Computed values

r2SCAN with HSE06 band edges run on wurtzite AlN (P6_3mc, hexagonal), titanium interstitial defect (Ti_i) (remark: a lower state may be missing; less sure for a partly filled d or f shell; an unsure finite-size correction; the host's gap may be too narrow) finished: transition level (4+/3+) above E_v = 1.04 eV, transition level (4+/3+) below E_c = 4.56 eV, triple donor level (3+/2+) above E_v = 2.33 eV, triple donor level (3+/2+) below E_c = 3.27 eV
transition-state theory on HSE06-D3(BJ)//r2SCAN+rVV10 run on a-SiO2 with a surface OH coverage of 4.1 per nm², MoO2Cl2 adsorbed on a full inhibitor layer of 1,3-dimethylimidazol-2-ylidene (bound by IMe + H* → C5H9N2*; 0.7 per nm²), lateral cell area: 1.45 nm² (remark: not checked against measurements; one patch of a glass that a learned potential made; the slab has a lower form; with estimated vibrations) finished: Arrhenius activation energy E_a,des for desorption of the intact molecule, T = 400 °C = 1.55 eV, log10(k_des/s⁻¹) for molecular desorption at 250 °C = 2.6, log10(k_des/s⁻¹) for molecular desorption at 400 °C = 5.9, log10(k_des/s⁻¹) for molecular desorption at 550 °C = 8.0
LAK + Boltzmann transport run on atomically smooth, adsorbate-free Al-terminated CuAl(001) in the C2/m structure, cut with its top layer 0.22 Å above the next (Al) layer, termination variant 1, primitive surface cell, cell with β = 125° (remark: the same calculation in r2SCAN missed its lab check on pure metals; the bare face reconstructs in a wider cell) finished: complement of the specularity parameter, 1 - p (0 for specular scattering) = 0.446, thickness-normalized surface resistivity contribution, Δρ·t per surface, thick film, current-direction average = 10.48 μΩ cm nm, one surface's contribution to (ρ − ρ_0)d in a thick film with current along [010] = 5.27 μΩ cm nm, one surface's contribution to (ρ − ρ_0)d in a thick film with current along [100] = 15.59 μΩ cm nm, diffuse scattering fraction 1 - p before relaxation (0 for specular scattering) = 0.437, fully diffuse value of one surface's contribution to (ρ − ρ_0)d in a thick film = 23.50 μΩ cm nm
r2SCAN+rVV10 on r2SCAN geometries run on an extra Ru atom in amorphous La2O3, Fermi level at mid-gap (remark: not checked against measurements; a learned potential made the glass) finished: lowest-energy charge state = 2 e